Calculated properties

Sn$_2$HfSiO$_8$ (P-1) was studied in PBE, where its density ρ equals 7.551 g/cm^3, its mean nearest-neighbour distance equals 1.916 Å, its lattice parameter a equals 4.978 Å, its b lattice parameter equals 5.022 Å, its lattice parameter c equals 5.054 Å and its mean Sn–neighbor distance (6 nearest neighbors) equals 2.103 Å.
Within PBEsol, the (100) facet of In$_5$P$_3$Sb$_2$ (Imm2) (film 4.3 angstroms in thickness) is found to have an electron affinity (EA) of 3.71 eV.
Within PBE, neutral Zn on the Mg site (ZnMg) in ZnCdMgO$_3$ (P3m1) (supercell of 24 atoms) is found to have a computed widest DOS gap near the Fermi level E$_F$ of 0.536 eV and a computed electronic gap between occupied and empty levels of 0.536 eV.
Within PBE, the (110) facet of B2 AlNi (Pm-3m) (film 16.4 angstroms in thickness) is found to have an average DOS within approximately ±0.2 eV of the Fermi level of 0.495 states/eV per atom.